Task: estimate the PBEsol ΔSCF on r2SCAN geometries result for B on Be's site in wurtzite BeO (P63mc) (charge -1, atom: B with 3 O at 1.53 to 1.56 Å and 2 Be at 1.84 to 1.85 Å, part of the defect) (remark: such values missed their lab check, which had only other elements).
Answer: B 1s BE shift referenced to the boron-on-beryllium defect with charge +1 -4.49 eV

Task: estimate the r2SCAN with half a core hole result for an O atom (neighbours Ga at 1.88 Å (which has 4 O), Zn at 1.94 Å (4 O), In at 2.33 Å (5 O); 1.53 Å from the defect) at an O vacancy (charge +2; the missing O was bonded to 2 In, 1 Ga and 1 Zn; nearest metals Ga at 1.7 Å, Zn at 2.1 Å, In at 2.4 Å, In at 2.5 Å and In at 3.5 Å) in a-In–Ga–Zn–O with cation ratio In:Ga:Zn = 2:3:1 (1 eV broadening, energy scale calibrated to ZnO's measured peak) (remark: such values missed their lab check; a learned potential made the glass; includes a lasting rearrangement of the glass).
Answer: O K-edge absorption onset at a cross section of 0.25 Mb 531.51 eV, center of mass of the O K-edge XAS spectrum between 528 and 548 eV 538.04 eV, energy position of peak 1 of 3 in the O K-edge X-ray absorption near-edge structure 534.3 eV, energy position of oxygen K-edge XANES peak 2 of 3 535.9 eV and O K-edge XANES peak position (peak 3 of 3) 540.8 eV